Calculated properties

- Cs2Ca2H2Cl3F (Cmme): r2SCAN meta-GGA energy difference ΔE with respect to the Fmmm ordered configuration -2.643 meV/atom
- intermetallic Ru2In3Pb (Pmma, no. 51): rev-vdW-DF2 (remark: doubtful: it includes the strain energy of another functional's geometry) energy difference ΔE with respect to the Fmmm ordered configuration 0.542 meV/atom
- intermetallic Zr2TiCo3Cu6 (Cmmm, no. 65): r²SCAN+rVV10 (remark: doubtful: it includes the strain energy of another functional's geometry) energy difference ΔE with respect to the Fmmm ordered configuration 1.083 meV/atom
- SrCa3Ir2Ag2N2 (Pmna): DFT-LDA (remark: doubtful: it includes the strain energy of another functional's geometry) energy difference ΔE with respect to the Fmmm ordered configuration -4.581 meV/atom
- K2TeI2Br2 (Pmmn, no. 59): WC (remark: doubtful: it includes the strain energy of another functional's geometry) energy difference ΔE with respect to the Fmmm ordered configuration 3.871 meV/atom
- copper silver oxide Cu3AgO4 (Cmmm, no. 65): DFT-LDA (remark: doubtful: it includes the strain energy of another functional's geometry) energy difference ΔE with respect to the Fmmm ordered configuration 22.43 meV/atom
- Pt6GeSi2 (Cmcm, no. 63): AM05 (remark: doubtful: it includes the strain energy of another functional's geometry) energy difference ΔE with respect to the Fmmm ordered configuration -6.554 meV/atom
- In2Au4SbBi (Cccm): r2SCAN meta-GGA (remark: doubtful: it includes the strain energy of another functional's geometry) energy difference ΔE with respect to the Fmmm ordered configuration 11.25 meV/atom